crystal  space group  system  theory  remark  ionization potential [eV]  observed
Cd4ZnSe2Te3  R3m, no. 160  (11-20)-oriented surface, 8.8 Å thick film  r2SCAN meta-GGA  -  5.71  -
α-sodium thioantimonate  -  (100)-oriented surface, 10.6 Å thick film  DFT (PBEsol)  -  6.14  -
Cs2AgNbS4  Fddd, no. 70  (010)-oriented surface, 17.6 Å thick film  DFT (PBEsol)  -  4.72  -
zinc selenide  Pmmn, no. 59  (100)-oriented surface, 8.0 Å thick film  DFT (PBEsol)  -  5.87  ZnSe (phase not stated): ionisation energy 6.82 eV (photothreshold)
YScN2  I41/amd  (110) surface, 16.6 Å film  DFT-LDA  -  3.41  -
ZrTiSnS6  -  V_Sn⁰ in a sheet, simulation box of 36 atoms  DFT-LDA  -  6.46  -
ZnGaAsS  R3m, no. 160  (11-20)-oriented surface, 13.7 Å thick film  SG4  -  5.16  -
CdAlSbS  R3m  (11-20) surface, 4.3 Å film  HSE06 hybrid DFT  -  5.94  -
Cd2ZnSeTe2  Cmc21, no. 36  (010)-oriented surface, 3.8 Å thick film  r2SCAN meta-GGA  -  5.68  -
Ca2Ni3O8  C2/m, no. 12  (110)-oriented surface, 5.0 Å thick film  r2SCAN meta-GGA  -  5.27  -
KZnP  P63/mmc, no. 194  (11-20)-oriented surface, 6.1 Å thick film  DFT-LDA  -  4.19  -
orthorhombic KCNS  -  (010)-oriented surface, 9.9 Å thick film  DFT-LDA  -  6.17  -
Hf2ZrS4Se2  Cm, no. 8  atomically thin sheet, 2-layer-thick film  HSE06+D3  doubtful  6.47  -
pyrite-type iron ditelluride  -  (001)-oriented surface, 9.3 Å thick film  HSE06 hybrid DFT  doubtful: this k-mesh is coarse for a metal  5.61  -
triclinic copper tungstate  P-1, no. 2  (110)-oriented surface, 10.3 Å thick film  HISS  not the ground state; doubtful: this k-mesh is coarse for a metal  8.65  -
ZnAlPS  -  (11-20) slab, approximately 13 Å thick, indexed in the unit cell of the ordered structure  r2SCAN meta-GGA  -  6.05  -